formula  space group  system  lab value  method  remark  result
GeSe2  P-3m1  freestanding sheet, 1 layer  -  MACE-MPA-0 (machine-learned potential)  doubtful: it includes the strain energy of another functional's geometry  E_f -0.13 eV per atom
Sb6SeTe8  Cm  -  -  PBE+D3(BJ)  -  E_f -0.13 eV per atom
magnesium scandium zirconium silicide MgScZr6Si8  C2  -  -  GGA-PBE  -  E_f -0.79 eV per atom
Cd2ZnS2Se  I-4m2  (100) surface, 6.1 Å film  -  GGA-PBEsol  -  surface energy per unit area 0.44 J/m^2
niobium tungsten oxide NbWO4  -  (010) slab, about 11 Å thick ({110} on the underlying tetragonal axes)  -  GGA-PBE  -  lattice parameter a 2.798 angstrom; unit cell dimension b 7.037 angstrom; ⟨dNN⟩ 1.976 angstrom; geometric thickness (center to center of the outermost atoms) 10.00 angstrom
hexagonal WSi2(0001) surface  -  11.0 Å film  WSi2 (I4/mmm): work function = 4.7 eV (300 K)  RPBE  -  workfunction 4.18 eV
Li2GeTeO6  R3  neutral point defect V_Ge, 40-atom cell  -  GGA-PBE  -  net spin magnetic moment per cell 4 μ_B; largest atomic spin magnetic moment 0.447 μ_B
hafnium zirconium titanium selenide HfZrTi2Se8  Pmm2  point defect Al_Ti (site 1 of 2), 1 in 4  -  r²SCAN  doubtful: it includes the strain energy of another functional's geometry  substitution energy 1.80 eV